First-principles data

bare Ge(100), with buckled dimers (p(2×2)), reaction SiH3* → SiH2* + H* (further dissociation; following SiH3(NiPr2) → SiH3* + NiPr2*; the grafted Si is bonded to one Ge of the surface), 1.28 nm² cell | r2SCAN+rVV10 (remark: not checked against measurements; a lower path may exist; a spin crossing wasn't calculated; a state may be no true minimum; a structure isn't fully relaxed) | reverse barrier 1.10 eV